| Crystal | Space group | System | Method | ¹H Fermi contact coupling [MHz] | Axial component b of the ¹H hyperfine tensor (with A∥ = a + 2b) [MHz] | Spin-up minus spin-down electron count in the atom's Voronoi cell [electrons] |
|---|---|---|---|---|---|---|
| α-quartz O2Si | P3_221 | H_i–V_Si pair, charge 0, spin 1/2, about C1 symmetry, nucleus: H with 1 O at 0.96 Å, part of the defect, 2.45 Å from the atom with the most spin | DD-PBE0 on HSE06 geometries | 0.34 | 4.78 | -0.001 |